Computed values

Formula	System	Functional	Remark	Result
interstitial Ba impurity in hydrogenated silicon carbonitride dielectric (amorphous SiCN:H, [H] = 39 at.%)	q = +2, midgap Fermi level, mean over the most stable site in each supercell	r2SCAN	not checked against measurements; the glass is a bond-switching model; the glass settled further in some cells	E_sol (ref. bulk Ba) -0.30 eV; solution energy relative to a free barium atom -2.31 eV
Si DB (back bonds: 2 Si, 1 O) + F near the HfO2/Si(001) interface	0.5 Å inside the Si from interface 1, where its top (001) surface meets HfO2	HISS	one site in one model; the site was built around H, so may be tight; a lower structure may be missing; not checked against measurements	energy gain on capture of a free F atom (positive if bound) without change of the charge state 0 6.22 eV; energy required to remove F as a free atom with E_F at the top of the Si valence band 5.80 eV; energy gained on binding a free fluorine atom when the Fermi level lies at silicon mid-gap 6.22 eV; fluorine binding energy referenced to the free atom for a Fermi level at the silicon conduction band edge (positive when bound) 6.18 eV